Calculated properties

With DFT (PBEsol), we obtain for ZrIr2Zn [P4/mmm, #123] a B0 of 226 GPa.
With DFT (PBEsol), we obtain for In4NPSbAs [I-4, #82] a B0 of 67 GPa.
Calculations on Zr6WPt [I4/mmm, #139] with MACE-MPA-0 (machine-learned potential) yield a B0 of 127 GPa.
Calculations on ordered Mg0.25Zn0.75S0.25Te0.75 [Pmm2, #25] with SevenNet-0 (machine-learned potential) yield a B0 of 43 GPa.
Calculations on Li2BaO2 [P-3m1, #164] with MACE-MPA-0 (machine-learned potential) yield a B0 of 63 GPa.
With PET-OMat-S (machine-learned potential), we obtain for HfZr2Pt3Zn3 [Amm2, #38] a B0 of 145 GPa.
With MACE-MPA-0 (machine-learned potential), we obtain for Cs2HgTe2 [I4/mmm, #139] (remark: doubtful: it relaxed to a cell whose proportions differ from the given one's by over 8%) a B0 of 8 GPa.
With DFT (PBEsol), we obtain for Li2InGaSe4 [I-4] a B0 of 36 GPa.